First-principles data

Q: What does r²SCAN give for tetragonal TaMn2Ni9 (P4/mmm)?
A: The wavelength of the dip in R(λ) is 720 nm and the reflectivity at the dip wavelength is 58 %.

Task: estimate the r²SCAN result for hexagonal Hf3Rh2Au3 (P-62m).
Answer: wavelength of the dip in R(λ) 500 nm and reflectivity at the dip wavelength 41 %

Task: estimate the r²SCAN result for tetragonal Hf2PdPt3 (P4mm).
Answer: wavelength of the dip in R(λ) 510 nm and reflectivity at the dip wavelength 37 %

Q: What does r²SCAN give for monoclinic Ba2AuIn2 (C2/m)?
A: The wavelength of the dip in R(λ) is 560 nm and the reflectivity at the dip wavelength is 42 %.

Task: estimate the r²SCAN result for tetragonal MnAgZn (P4/nmm).
Answer: wavelength of the dip in R(λ) 510 nm and reflectivity at the dip wavelength 47 %

Q: What does r²SCAN give for ScMgPdZn (F-43m)?
A: The wavelength of the dip in R(λ) is 430 nm and the reflectivity at the dip wavelength is 34 %.

Task: estimate the r²SCAN result for orthorhombic Y2RuAuGa4 (Amm2).
Answer: wavelength of the dip in R(λ) 400 nm and reflectivity at the dip wavelength 47 %

Task: estimate the r²SCAN result for orthorhombic Ti3Rh5 (Cmmm).
Answer: wavelength of the dip in R(λ) 610 nm and reflectivity at the dip wavelength 56 %

Q: What does r²SCAN give for cubic NiRh2Te4 (Fd-3m)?
A: The wavelength of the dip in R(λ) is 520 nm and the reflectivity at the dip wavelength is 48 %.

Q: What does r²SCAN give for Gd2InGe2 (P4/mbm)?
A: The wavelength of the dip in R(λ) is 650 nm and the reflectivity at the dip wavelength is 49 %.

Q: What does r²SCAN give for tetragonal Ta5NbPt2 (P-4m2)?
A: The wavelength of the dip in R(λ) is 570 nm and the reflectivity at the dip wavelength is 61 %.

Task: estimate the r²SCAN result for cubic LaScAgGa (F-43m).
Answer: wavelength of the dip in R(λ) 560 nm and reflectivity at the dip wavelength 42 %

Task: estimate the r²SCAN result for tetragonal HfZrCu (P4/mmm).
Answer: wavelength of the dip in R(λ) 560 nm and reflectivity at the dip wavelength 52 %

Q: What does r²SCAN give for Sc8CTe4Se3 (R-3m)?
A: The wavelength of the dip in R(λ) is 520 nm and the reflectivity at the dip wavelength is 24 %.

Task: estimate the r²SCAN result for cubic ScMnPd2 (Fm-3m).
Answer: wavelength of the dip in R(λ) 500 nm and reflectivity at the dip wavelength 31 %

Task: estimate the r²SCAN result for tetragonal MgTiZn6 (P4/mmm).
Answer: wavelength of the dip in R(λ) 630 nm and reflectivity at the dip wavelength 56 %